DFT results

## rhombohedral AlF3, Mo at an interstitial site (Mo_i)
DD-RSH-CAM results
remark: a lower state may be missing; this method missed its lab check on levels
ZPL of the conduction-band-to-defect transition (initial charge state +3): 7.81 eV
E_rel (e⁻ capture at q = +3): 1.77 eV
average phonon energy for electron capture in charge state +3: 70 meV
Huang–Rhys factor (lower bound) for electron capture in the +3 charge state: 25.2
classical nonradiative multiphonon (NMP) barrier for electron capture in charge state +3: 5.16 eV
PL peak position for radiative electron capture by the +3 charge state: 6.04 eV

## Ge(100)-(2×1), with one H on each dimer atom, reaction Ge-H* + SnCl4 → Ge-Cl* + SnHCl3, 1.28 nm² cell
optB88-vdW//r2SCAN+rVV10 results
remark: r2SCAN+rVV10 missed its lab check on barriers
activation energy E_a referenced to the adsorbed state: 0.71 eV
E_TS relative to the separated reactants: 0.17 eV

## dissociation of Mo((CH3)3CNH)(NH)* into Mo(NH)* and (CH3)3CNH* on Mo/N-terminated β-Mo2N(001)
optB88-vdW//rev-vdW-DF2 results
remark: this method puts whole depositions too far uphill; the program warned about an electronic state
reaction energy E_rxn, non-interacting separate adsorbates: 1.03 eV

## decomposition of surface-bound CH3CO to surface-bound CH3C and oxygen adatom on Ru(10-11)
rev-vdW-DF2 results
r(C···O) of the scissile bond in the transition structure: 1.89 Å
imaginary frequency of the transition state (magnitude, rigid slab): 477 cm-1
q_ads(TS), net Bader charge: -0.90 e
zero-point energy correction to the forward activation energy: -0.05 eV

## amorphous InGaZnO4, O atom (bonded to 1 In, 2 Ga and 1 Zn; 3.60 Å from the defect) at interstitial H (charge +1; as a hydroxyl; nearest metals Ga at 2.5 Å, Zn at 2.5 Å, Zn at 2.7 Å, Ga at 2.7 Å and Ga at 2.8 Å)
LAK on r2SCAN geometries results
remark: such values missed their lab check; a learned potential made the glass; includes a lasting rearrangement of the glass
¹⁷O quadrupole coupling C_Q (eQV_zz/h): 2.83 MHz

## (001)-oriented monoclinic HfO2 between (001)-oriented Ti3AlC electrodes, Hf atom (bonded to 5 O at 1.97 to 2.29 Å and 1 N at 2.75 Å; bonded to the added N; 2.7 Å into the monoclinic HfO2(001) from the electrode's outer plane) at interstitial N (0.4 Å outside the electrode's outer plane) in a stack
LAK ΔSCF on r2SCAN geometries results
remark: atoms' shifts narrowly missed their lab check; one small model of the interface; the stack's own moments are left out; without the defect, a final state screened by an electron from the metal, up to 1 eV under the poorly screened one; a final state screened by an electron from the metal, up to 1 eV under the poorly screened one; the frozen core made Hf's shifts 21% too large in test molecules
Hf 4f BE shift vs. the same atom without the defect: 0.30 eV

## perovskite SrTiO3 with 4 Ca for Sr in 8 formula units, one quasi-random cell, (110) film clamped to the lattice of SrRuO3, space group Pm, pseudocubic axes a ≤ b
DFT-LDA results
remark: not checked against measurements; the perovskite cell's tilts and polarity may come from its cation order; functionals give different space groups; for one orientation of the dopants; the cell is polar, so this may be a frozen ferroelectric's response; omits the quantum motion that keeps real SrTiO3 non-polar; includes local shifts around the defects
polarization P from ionic displacements and formal charges: 26.4 μC cm⁻²

## non-crystalline SiO2 with 4.1 surface OH groups per square nanometer, reaction [C4H9O3P]H* + Mo(NtBu)2(NMe2)2 → [C4H9O3P]Mo(NtBu)2(NMe2)* + HNMe2 (Mo(NtBu)2(NMe2)2 = bis(tert-butylimido)bis(dimethylamido)molybdenum) at a full inhibitor layer of butylphosphonic acid (bound by BuPO3H2 + OH* → PC4H10O3* + H2O; 3.4 per nm²), lateral cell area: 1.45 nm²
HSE06-D3(BJ)//r2SCAN+rVV10 results
remark: not checked against measurements; from a constrained structure, not a true saddle; one patch of a glass that a learned potential made; the slab has a lower form
E_TS relative to the separated reactants: -0.97 eV